Calculated properties

compound & space group & functional & remark & electron effective mass [m_e] \\
\hline
Na2InGaTe4 & Amm2 & GGA-PBEsol & - & 0.13 \\
skippenite (Bi2Se2Te) & R-3m, rhombohedral & BEEF-vdW & - & 0.14 \\
CH2N4 & P1, triclinic & HSE06+D3 & - & 1.79 \\
K2LaYO4 & P2/m, monoclinic & GGA-PBEsol & doubtful & 0.75 \\